First-principles data

formula & symmetry & method & remark & calculated band-gap energy [eV] \\
\hline
TmAgF4 & Pmn21 & HSE06 & 4f levels left out & 4.34 \\
Cu3PS4 & P63mc & HSE06 & - & 1.57 \\